Calculated properties

| formula | system | functional | remark | decadic logarithm of the barrier-crossing rate constant in s⁻¹ from the adsorbed state at 25 °C | decadic logarithm of the barrier-crossing rate constant in s⁻¹ from the adsorbed state at 250 °C | decadic logarithm of the barrier-crossing rate constant in s⁻¹ from the adsorbed state at 600 °C |
|---|---|---|---|---|---|---|
| H-terminated Ge(111) (one H per surface Ge atom) | etch step (*Ge)SiH3 + HF(g) + H2O(g) → *GeH + H2O(g) + SiH3F(g) (HF breaking the last Si-Ge back bond, with H2O as the proton's relay), 1.25 nm² supercell | transition-state theory on HSE06-D3(BJ)//r2SCAN+rVV10 with a ωB97M-V cluster correction | r2SCAN+rVV10 missed its lab check on barriers | -8.2 | -0.5 | 3.5 |